Simulation summary

| crystal | space group | system | method | remark | result |
|---|---|---|---|---|---|
| IrTi3Zr2 | R-3m | - | SG4 | - | electronic DOS in a window of about ±0.4 eV centered on the Fermi energy 1.141 states/eV per atom |
| Zn6AgPt5 | Cmmm | neutral Pt vacancy defect (site 1 of 3), 36-atom cell, from the pure elements | PBEsol | - | E_form 1.81 eV |
| Ga2V5Si | I4/mcm | Ga-site Al, 12.5% Al | optPBE-vdW | - | electronic DOS in a window of about ±0.4 eV centered on the Fermi energy 0.631 states/eV per atom |
| Ga2Cu3Y | Cmmm | Cu-site Zn (8-fold site), 1 in 18 | vdW-DF-C09 | - | electronic DOS in a window of about ±0.4 eV centered on the Fermi energy 0.354 states/eV per atom |
| Sn5Ge3Te4 | Cm | - | r2SCAN+rVV10 | - | E_form 0.03 eV per atom |
| Cu2Au7 | P-62m | - | PBEsol | - | electronic DOS in a window of about ±0.2 eV centered on the Fermi energy 0.280 states/eV per atom |
| Zr4GeSi | P4/mcc | - | PBEsol | - | E_form -0.83 eV per atom |
| Ac2MgO4 | I4/mmm | neutral Mg vacancy defect, 35-atom cell, from the pure elements | MS-PBEl | doubtful: it includes the strain energy of another functional's geometry | E_form 7.85 eV |
| Cu3Co2 | C2/m | - | EAM (force field) | - | volume 11.6 Å³ per atom |
| BaSrTiSe4 | P21/m | - | r2SCAN | - | lattice parameter a 7.127 Å; cell parameter along the b axis 7.068 Å; cell length c 8.971 Å |
| Mo2STe2Se | Pm | - | r2SCAN+rVV10 | - | electronic DOS in a window of about ±0.4 eV centered on the Fermi energy 0.317 states/eV per atom; formation energy referenced to the Pm phases of Mo2STe3 and Mo2SSe3 -38.11 meV atom⁻¹ |
| Zn10AuPd3Mg2 | Cm | - | PBEsol | - | electronic DOS in a window of about ±0.4 eV centered on the Fermi energy 0.293 states/eV per atom; formation energy referenced to the Immm phases of MgPd2Zn5 and MgAu2Zn5 0.201 meV atom⁻¹ |
| In2Hf | Cmmm | (010) slab, 20.2 Å film | LDA | doubtful: it includes the strain energy of another functional's geometry | surface energy per unit area 1.39 J m-2 |
| InCsBr3 | Fm-3m | (110) slab, 12.1 Å film | HISS | - | computed band gap 1.72 eV |
| Rb2CoF4 | I4/mmm | (001) surface, 6.8 Å film | PBEsol | - | surface energy per unit area 0.13 J m-2 |
| YCaTeSe | R3m | (11-20) slab, 6.3 Å film | PBEsol | - | electronic DOS in a window of about ±0.2 eV centered on the Fermi energy 0.535 states/eV per atom |